DFT results

[HSE06] PtS2 (Fd-3m, No. 227), (001) surface plane, 12.5 Å film: calculated direct band gap = 0.940 eV
[TASK] IrLiCs2Br6 (P-3m1, No. 164), (11-20) surface plane, 11.2 Å film: calculated direct band gap = 2.088 eV
[LDA] KICl2 (C2/c, No. 15), (001) surface plane, 4.3 Å film: calculated direct band gap = 2.642 eV
[HSE06] PbAt2 (P63mc, No. 186): calculated direct band gap = 2.106 eV, hole conductivity effective mass (directional harmonic mean) = 0.523 m0